Simulation summary

An ordered monolayer of the phosphonic acid C12H27O3P (R-PO(OH)2 → RPO3H* + ½ H2, R = dodecyl) on bare Cu(100) surface (5.26 molecules/nm², 2 per cell) was studied in optB88-vdW on rev-vdW-DF2 geometries (remark: this kind of calculation missed its lab check; such changes were mostly too negative; noisy by about 0.05 eV; a proton has passed between the heads, so the equation gives their average form), where its work function shift relative to the uncoated surface equals -0.79 eV.
An O atom (bonded to 4 Zn; 3.07 Å from the defect) at an O vacancy holding two H (charge 0; as two H on metals; the missing O was bonded to 1 In and 3 Zn; nearest metals Zn at 2.0 Å, Zn at 2.1 Å, In at 2.4 Å, Zn at 2.6 Å and Zn at 2.6 Å) in non-crystalline In-Zn oxide of metal composition In:Zn = 1:5 was studied in r2SCAN (remark: such values missed their lab check; a learned potential made the glass), where its C_Q(¹⁷O) equals 3.45 MHz and its asymmetry η$_Q$ of the quadrupole coupling tensor equals 0.47.